Simulation summary

Within r2SCAN+rVV10, the reaction SiH4(g) → SiH3* + H* (dissociative adsorption; SiH3 goes to the C atom and H to the Si atom) at an atom of a step's edge and a top atom bonded to it (bare Si and bare C) on bilayer-stepped 4H-SiC(000-1), otherwise H-saturated (surface cell area 2.62 nm²) is found to have a Bader atomic charge Q(C) of the reacting atom in the transition-state structure of -2.79 e and a Bader atomic charge Q(H) of the reacting atom in the transition-state structure of -0.77 e. The reaction Ru(tmm)(CO)3 → C7H5O3Ru* + H* (by C-H scission; Ru(tmm)(CO)3 = tricarbonyl(trimethylenemethane)ruthenium) at a full inhibitor layer of aniline (bound by aniline → C6H6N* + ½ H2; 2.0 per nm²) on bare W(110) (1.48 nm² cell) was studied in r2SCAN+rVV10, where its Bader atomic charge of the C atom taking part in the reaction, at the transition state equals -0.60 e and its Bader atomic charge of the H atom taking part in the reaction, at the transition state equals -0.11 e. Within r2SCAN+rVV10, the reaction Ru(dmpd)2 → C14H21Ru* + H* (by C-H scission; Ru(dmpd)2 = bis(2,4-dimethylpentadienyl)ruthenium) at a full inhibitor layer of aniline (bound by aniline → C6H6N* + ½ H2; 1.9 per nm²) on bare Ru(0001) surface (1.57 nm² surface unit cell) is found to have a Bader atomic charge of the C atom taking part in the reaction, at the transition state of -0.29 e and a Bader atomic charge of the H atom taking part in the reaction, at the transition state of -0.04 e. The reaction SiMe3(NHSiMe3) → C6H18NSi2* + H* (by C-H scission; SiMe3(NHSiMe3) = hexamethyldisilazane) on bare Cu(111) surface (0.88 nm² surface unit cell) was studied in r2SCAN+rVV10 (remark: crowded by its periodic images), where its Bader atomic charge of the C atom taking part in the reaction, at the transition state equals -0.91 e and its Bader atomic charge of the H atom taking part in the reaction, at the transition state equals -0.12 e. Within r2SCAN+rVV10, the reaction PhNMe2 → C8H10N* + H* (by C-H scission; PhNMe2 = N,N-dimethylaniline) on bare Mo(110) (1.12 nm² cell) is found to have a Bader atomic charge of the C atom taking part in the reaction, at the transition state of 0.18 e and a Bader atomic charge of the H atom taking part in the reaction, at the transition state of -0.21 e. Within r2SCAN+rVV10, the reaction [C8H17O3P]H* + RuO4 → [C8H17O3P]ORuO2(OH)* at a full inhibitor layer of octylphosphonic acid (bound by OctPO3H2 + OH* → PC8H18O3* + H2O; 0.7 per nm²) on methylated amorphous SiO2 (a model of SiOCH), with 2.8 Si-CH3 and 1.4 OH per nm² (1.45 nm² cell) (remark: one patch of a glass that a learned potential made; the slab may have a lower form) is found to have a Bader atomic charge of the C atom taking part in the reaction, at the transition state of -0.09 e and a Bader atomic charge of the H atom taking part in the reaction, at the transition state of 0.34 e.